First-principles data

Calculations on C2H5(ads) → CH3(ads) + CH2(ads) on Ru(10-15) with r²SCAN+rVV10//rev-vdW-DF2 (remark: not checked against measurements) yield a reaction energy with each species adsorbed separately of -0.36 eV.
With RPBE//rev-vdW-DF2, we obtain for the elementary step MoI2* → MoI* + I* on O-covered Mo(110) with 6.2 preadsorbed O atoms per nm² (lateral cell area: 1.12 nm²) (remark: this method puts whole depositions too far uphill; the layer rearranges into a higher form than its reference, and a lower one may exist) a reaction energy with each species adsorbed separately of 0.45 eV.